compound; method; smallest bond length between C of the adsorbate and Si of the surface [Å]; smallest bond length between C of the adsorbate and Zr of the surface [Å]; longest C-C bond length in the adsorbate [Å]; length of the longest C-H bond within the adsorbed species [Å]
CH2CHCHC adsorbed on Si-terminated ZrSi2(021) (axes c < a < b); rev-vdW-DF2; 1.89; 2.54; 1.50; 1.11